Calculated properties

Compound, System, Functional, Bond length of the newly formed Si–F bond in the product state [Å], Bond length of the newly formed O–H bond in the product state [Å]
OH-terminated α-cristobalite SiO2(101) (4.9 single silanols/nm²), "etch step (*O)3SiF + HF(g) + NH3(g) → (*O)2SiF2 + *OH + NH3(g) (HF breaking the Si-O back bond, with NH3 as the proton's relay), simulation cell with a 1.63 nm² cross-section parallel to the surface", r²SCAN+rVV10, 1.58, 0.96